1. non-crystalline InGaZnO4 formed by cooling at 270 kelvin per picosecond, In atom (bonded to 6 O; to 5 O without the defect; 3.96 Å from the defect) at interstitial H (charge +1; as a hydroxyl; nearest metals Ga at 2.4 Å, Zn at 2.6 Å, Ga at 2.6 Å, In at 2.7 Å and In at 2.7 Å): LAK on r2SCAN geometries (remark: such values missed their lab check, which had only other elements; a learned potential made the glass) ¹¹⁵In quadrupolar coupling constant C_Q 255 MHz